Within r2SCAN, KTlS₅ in Cm, No. 8 is found to have an effective mass of electrons of 0.81 m₀.
Within MS2, LiGaSe₂ (lithium gallium diselenide) in P4̄m2, No. 115 is found to have a calculated direct gap Eg,dir of 1.809 eV. In experiments on LiGaSe2 (Pna21), the band gap is 3.34 eV (single crystal, 298 K).
NaAu₃SnTe₄ in P4̄3m, No. 215 was studied in r2SCAN, where its density ρ equals 7.066 g cm⁻³, its average nearest-neighbor distance ⟨dNN⟩ equals 2.835 angstrom, its cell parameter a equals 6.635 angstrom and its average distance from the Sn site to its 4 nearest neighbors equals 2.804 angstrom.
Within LAK, Sc2O2S in P-3m1 is found to have a calculated direct gap Eg,dir of 3.588 eV.
CaGa₂S₂Se₂ in Cccm, No. 66 was studied in SevenNet-l3i5 (machine-learned potential), where its lowest zone-center optical phonon frequency (negative if imaginary) equals 46.35 cm-1.
Ba₃Ga₄O₉ in R3̄m, No. 166 was studied in r2SCAN, where its mean atomic volume equals 13 Å^3/atom.
Within PBEsol, KGaO₂ (potassium metagallate) in I4̄2d, No. 122 is found to have a directionally averaged hole effective mass (harmonic mean) of 2.067 m₀, an isotropic shear modulus μ (Hill approximation) of 28.74 GPa, an E_Hill of 75.25 GPa, an elastic stiffness constant C11 of 146.9 GPa and an elastic stiffness constant C12 of 42.58 GPa.
BS (boron monosulfide) in P3̄m1, No. 164 was studied in PBEsol+D3(BJ), where its mean atomic volume equals 13 Å^3/atom.